Task: estimate the optB88-vdW//PBE0-D3(BJ) result for the gas-phase reaction CF2CCHC(CF2)OH → CF2CCCCF2 + H2O (remark: the same calculation in ωB97M-V missed its lab check on main-group barriers).
Answer: enthalpy of activation at 298 K for a single step 309.5 kJ mol⁻¹

Q: What does r2SCAN+rVV10//PBE0-D3(BJ) give for the gas-phase reaction Al(CH3CH(CH3)O)(C2H5)2 → Al(C2H5)2(CH3) + CH3CHO (remark: the same calculation in ωB97M-V missed its lab check on main-group barriers; the saddle lies below the separated products)?
A: The enthalpy of activation at 298 K for a single step is 136.4 kJ mol⁻¹.

Task: estimate the ωB97M(2)//PBE0-D3(BJ) result for the gas-phase reaction GeMe3(NHiPr) → GeHMe3 + HN=CMe2 (remark: not checked against measurements).
Answer: ΔH‡ (298 K), one step 297.0 kJ mol⁻¹

Task: estimate the ωB97M-V//ωB97X-D3(BJ) result for the gas-phase reaction MoOF4 + Si(NH2)(OSiH3)3 → Mo(NHSi(OSiH3)3)(OH)F4 (second reactant: a molecular model of an amino group on oxide; surface modeled: silicon oxynitride) (remark: not checked against measurements).
Answer: activation enthalpy at 298 K relative to the separated reactants on the singlet surface 135.9 kJ mol⁻¹

Q: What does PW6B95-D3(BJ)//ωB97X-D3(BJ) give for the gas-phase reaction Zr(N(CH3)2)4 + cyclo[CH2SiH2CH2SiH2] → Zr(CH2SiH2CH2SiH2N(CH3)2)(N(CH3)2)3 (second reactant: a molecular model of a carbosilane ring of two Si; surface modeled: a low-k organosilicate) (remark: not checked against measurements; another of the model's groups binds in the highest saddle, which may lie too low)?
A: The activation enthalpy at 298 K relative to the separated reactants on the singlet surface is 12.0 kJ mol⁻¹.

Q: What does ωB97M(2)//PBE0-D3(BJ) give for the gas-phase reaction Al(EtCp)(CH3)2 → Al(cyclo[C(CH2CH2)CHCHCHCH])(CH3) + CH4 (remark: the same calculation in ωB97M-V missed its lab check on main-group barriers)?
A: The enthalpy of activation at 298 K for a single step is 214.5 kJ mol⁻¹.

Task: estimate the ωB97M-V//PBE0-D3(BJ) result for the gas-phase reaction Ge(vinyl)4 → GeH(vinyl)3 + C2H2 (remark: not checked against measurements; a lower saddle may have been missed).
Answer: ΔH‡ (298 K), one step 363.6 kJ mol⁻¹, single-step Gibbs free energy barrier at 298 K and 1 bar 363 kJ mol⁻¹, single-step Gibbs free energy barrier at 500 K and 1 bar 363 kJ mol⁻¹ and single-step Gibbs free energy barrier at 700 K and 1 bar 362 kJ mol⁻¹

Q: What does ωB97M(2)//PBE0-D3(BJ) give for the gas-phase reaction MoO2Br2 + H2 → MoO2HBr + HBr (remark: not checked against measurements)?
A: The HTS − ΣH(separated reactants) at 298 K, one step is 154.7 kJ mol⁻¹.

Task: estimate the r2SCAN-D4//PBE0-D3(BJ) result for the gas-phase reaction ZnCl(NHiPr) → ZnCl(NH2) + propene (remark: not checked against measurements).
Answer: ΔH‡ (298 K), one step 250.8 kJ mol⁻¹

Task: estimate the PBE0-D3(BJ) result for the gas-phase reaction GeH3(NEt2) → GeH2 + HNEt2 (remark: not checked against measurements).
Answer: ΔH‡ (298 K), one step 201.7 kJ mol⁻¹ and ΔS^‡ for one step at 298 K, 1 bar 0 J/(mol K)

Task: estimate the PBE0-D3(BJ)//ωB97X-D3(BJ) result for the gas-phase protolysis WOF4 + N2H4 → WO(NH2NH)F3 + HF (remark: the same calculation in ωB97M-V missed its lab check on activation energies; the saddle lies below the separated products).
Answer: activation enthalpy at 298 K relative to the separated reactants on the singlet surface -2.8 kJ mol⁻¹

Task: estimate the CCSD(T)//PBE0-D3(BJ) result for the gas-phase reaction BiH2(OEt) → BiH3 + MeCHO (remark: not checked against measurements).
Answer: ΔH‡ (298 K), one step 205.8 kJ mol⁻¹

Q: What does ωB97M-V//PBE0-D3(BJ) give for the gas-phase reaction BCl3 + NH3 → BCl2(NH2) + HCl (remark: not checked against measurements; the barrier from the reactants' complex may be much higher)?
A: The HTS − ΣH(separated reactants) at 298 K, one step is 17.9 kJ mol⁻¹, the one-step Gibbs free energy barrier at 298 K and 1 bar relative to the separated reactants is 60 kJ mol⁻¹, the one-step Gibbs free energy barrier at 500 K and 1 bar relative to the separated reactants is 89 kJ mol⁻¹ and the one-step Gibbs free energy barrier at 700 K and 1 bar relative to the separated reactants is 117 kJ mol⁻¹.

Task: estimate the ωB97M-V//PBE0-D3(BJ) result for the gas-phase reaction B(OEt)3 + NH3 → B(NH2)(OEt)2 + EtOH (remark: not checked against measurements; the barrier from the reactants' complex may be much higher).
Answer: HTS − ΣH(separated reactants) at 298 K, one step 101.8 kJ mol⁻¹, one-step Gibbs free energy barrier at 298 K and 1 bar relative to the separated reactants 147 kJ mol⁻¹, one-step Gibbs free energy barrier at 500 K and 1 bar relative to the separated reactants 178 kJ mol⁻¹ and one-step Gibbs free energy barrier at 700 K and 1 bar relative to the separated reactants 209 kJ mol⁻¹

Task: estimate the ωB97M-V//ωB97X-D3(BJ) result for the gas-phase reaction Al(CH3CH(CH3)O)(CH3)2 + SiH3OSiOSiH3 → Al(Si(CH3)(OSiH3)2)(CH3CH(CH3)O)(CH3) (second reactant: a molecular model of a twofold Si, which is a silylene; surface modeled: silica) (remark: not checked against measurements).
Answer: activation enthalpy at 298 K relative to the separated reactants on the singlet surface -23.3 kJ mol⁻¹

Q: What does PBE0-D3(BJ)//ωB97X-D3(BJ) give for the gas-phase protolysis Rh(C2H4)2Cp + HI → Rh(C2H4)2I + CpH (remark: the same calculation in ωB97M-V missed its lab check on activation energies; the saddle lies below the separated products)?
A: The activation enthalpy at 298 K relative to the separated reactants on the singlet surface is 52.5 kJ mol⁻¹.